Calculated properties

tetragonal HfO8PbSiZr in No. 119 by PBEsol -> formation energy -2.59 eV/atom
Li2ZrTeO6 in R3, Pb substituting for Li (site 2 of 2), 25% Pb by PBE -> lattice constant a 5.490 Å, lattice constant c 14.09 Å, mean distance from the doped site to its 3 nearest neighbours 2.460 Å, change in volume per atom 10.94 %
tetragonal GeO2 (germanium oxide) in No. 141, (001)-oriented surface, 6.8 Å film by rigid-ion Morse (force field) -> surface energy 1.63 J/m2
MoSe2 (molybdenum(IV) selenide), 2D slab by r²SCAN -> ionization energy 5.57 eV
hexagonal GaHfZn in No. 189 by PET-OMat-S (machine-learned potential) -> formation energy -0.26 eV/atom
Hf2CN in P4/mmm by CHGNet 0.3.0 (machine-learned potential) -> shear modulus (Hill average) 75.60 GPa, Young's modulus (Hill average) 208.5 GPa, energy of mixing from HfC and HfN in the Fm-3m structure -71.84 meV/atom, Poisson's ratio (Hill average) 0.379, longitudinal speed of sound in a polycrystal 5.430 km/s, transverse speed of sound in a polycrystal 2.398 km/s
Eu2SeS in P4/mmm by PBE (remark: doubtful) -> density of states within about 0.4 eV of the Fermi level 0.248 states/eV per atom, spin polarisation near the Fermi level 81.62 %
tetragonal ZrN (zirconium(III) nitride) in No. 139, under -0.75% of biaxial strain in the (001) plane by PBEsol -> density of states within about 0.4 eV of the Fermi level 0.322 states/eV per atom
WSSe in R3m, sheet, 2 layers by vdW-DF-cx (remark: doubtful) -> electron affinity 3.44 eV
MoSSe in P3m1, V substituting for Mo (site 3 of 4), 25% V by PBE+D3(BJ) (remark: doubtful: the moment doesn't fit the electron count, so bands are partly filled on this k-mesh) -> net spin moment of the cell 0.798 μB, largest spin moment on one atom 0.746 μB
hexagonal FeNbSe4 in No. 187, neutral point defect Nb_{Fe}, 24-atom cell by rev-vdW-DF2 -> mean outward shift of the defect site's first shell of neighbours 0.151 Å, largest shift of a host atom 0.153 Å
tetragonal O6SnSr2Zr in No. 87, (100)-oriented surface, 8.7 Å film by PBE -> surface energy 1.07 J/m2
cubic Nb3W in No. 225 by PET-MAD-S 1.6 (machine-learned potential) -> bulk modulus 140 GPa
TiCoSi in Pnma, (001) surface, 10.2 Å film by PBEsol -> mean distance to the nearest neighbour 2.340 Å, distance between the film's outermost nuclei 8.900 Å, shortest distance between two atoms 2.218 Å
orthorhombic ZnGeN2 in Pna21, (100) surface, 8.3 Å film by HSE06@PBE -> ionization energy 6.42 eV
triclinic ordered HfSi0.5Ge0.5O4 in No. 2 by PBEsol -> density 7.840 g/cm³, mean distance to the nearest neighbour 1.856 Å, lattice constant a 4.589 Å, lattice constant b 5.373 Å, lattice constant c 5.396 Å, mean distance from Si to its 6 nearest neighbours 1.821 Å